## CH3CHOH* on Ru(0001) with C5H5 preadsorbed at 1.9 nm⁻², surface cell area 1.59 nm²
rev-vdW-DF2 results
shortest bond from adsorbate C to surface Ru: 2.14 Å
shortest bond from adsorbate O to surface Ru: 2.26 Å
longest C-H bond length within the adsorbate: 1.11 Å
C-C bond length within the adsorbate: 1.52 Å
C-O bond length within the adsorbate: 1.49 Å
O-H bond length within the adsorbate: 0.99 Å

## CH3C(C)C(C)CH2 adsorbate on the Al/Ru-terminated RuAl(110) facet
rev-vdW-DF2 results
shortest bond from adsorbate C to surface Ru: 1.90 Å
shortest bond from adsorbate C to surface Al: 2.18 Å
longest C-C bond length within the adsorbate: 1.53 Å